First-principles data

r²SCAN+rVV10 run on 2×1-reconstructed Si(001) with unrebonded SB steps, otherwise H-terminated, reaction SiH3Cl(g) → SiH3* + Cl* (dissociative adsorption) at two neighbouring atoms of a step's edge (bare Si and bare Si), surface cell area 4.73 nm² (remark: not checked against measurements) finished: adsorption energy before reaction (negative if bound) = -0.30 eV, ΔE_rxn from the separated reactants to the product = -2.30 eV
RPBE//r²SCAN+rVV10 run on α-cristobalite SiO2(101) with 4.9 single silanols per nm², reaction O-SiH(NMe2)2* + O3 → O-Si(NMe2)2(OOOH)* (oxidant's insertion; following O-H* + SiH(NMe2)3 → O-SiH(NMe2)2* + HNMe2; the grafted Si is bonded to one O of the surface), 1.63 nm² cell (remark: not checked against measurements) finished: adsorption energy before reaction (negative if bound) = -0.05 eV, ΔE_rxn from the separated reactants to the product = -2.56 eV, energy change from the separated reactants to the product, at the best site located = -2.77 eV